Computed values

| Crystal | Case | Method | Remark | Result |
|---|---|---|---|---|
| amorphous HfO2 with 6.7 OH per nm² | reaction [C8H11O2Si]* + HfCp(NMe2)3 → NMe2* + [C8H11O2Si]Hf(C5H5)(NMe2)2* (HfCp(NMe2)3 = (cyclopentadienyl)tris(dimethylamido)hafnium) at a full inhibitor layer of trimethoxy(phenyl)silane (bound by SiPh(OMe)3 + H* → SiC8H11O2* + CH4O; 2.5 per nm²), 1.19 nm² cell | rev-vdW-DF2//r2SCAN+rVV10 | not checked against measurements; from a constrained structure, not a true saddle; one patch of a glass that a learned potential made | E$_{TS}$ relative to the separated reactants 3.53 eV; activation barrier from the adsorbed state 4.25 eV |
| clean Cu(111) | reaction [C4H9S]* + SiH3(NSi2H6) → NSi2H6* + [C4H9S]SiH3 at a full inhibitor layer of butanethiol (bound by BuSH → C4H9S* + ½ H2; 6.1 per nm²), 1.48 nm² supercell | r2SCAN+rVV10 | not checked against measurements; a surface atom is drawn up, over an unknown barrier; from a constrained structure, not a true saddle | E$_{TS}$ relative to the separated reactants 4.65 eV; activation barrier from the adsorbed state 4.93 eV |
| pristine (100) surface of TiN | reaction Ru(cymene)(chd) → Ru(cymene)* + chd* (Ru(cymene)(chd) = (1,3-cyclohexadiene)(p-cymene)ruthenium) at a full inhibitor layer of acetylacetone (enol) (bound by Hacac → C5H7O2* + ½ H2; 3.4 per nm²), 1.78 nm² supercell | optB88-vdW//r2SCAN+rVV10 | not checked against measurements; a surface atom is drawn up, over an unknown barrier; from a constrained structure, not a true saddle | E$_{TS}$ relative to the separated reactants 6.03 eV |
| clean W(110) | reaction MoO2(acac)2 → MoO(acac)2* + O* (MoO2(acac)2 = bis(acetylacetonato)dioxomolybdenum) at a full inhibitor layer of butanethiol (bound by BuSH → C4H9S* + ½ H2; 6.1 per nm²), 1.48 nm² supercell | rev-vdW-DF2//r2SCAN+rVV10 | not checked against measurements; from a constrained structure, not a true saddle | E$_{TS}$ relative to the separated reactants 5.66 eV; activation barrier from the adsorbed state 6.27 eV; ΔE$_{TS}$ = E$_{TS}$(with inhibitor) − E$_{TS}$(without inhibitor), best site on each surface 11.17 eV |
| (0001)-oriented Ru with a (2×2) superstructure of hcp-bound O (one O per four surface Ru atoms) | reaction Ru(EtCp)2 → C14H17Ru* + H* (by C-H scission, on the surface's metal atoms; Ru(EtCp)2 = bis(ethylcyclopentadienyl)ruthenium) at a full inhibitor layer of butanethiol (bound by BuSH → C4H9S* + ½ H2; 5.7 per nm²), 1.76 nm² supercell | r2SCAN+rVV10 | not checked against measurements; from a constrained structure, not a true saddle | E$_{TS}$ relative to the separated reactants 5.18 eV; activation barrier from the adsorbed state 5.73 eV; ΔE$_{TS}$ = E$_{TS}$(with inhibitor) − E$_{TS}$(without inhibitor), best site on each surface 6.28 eV |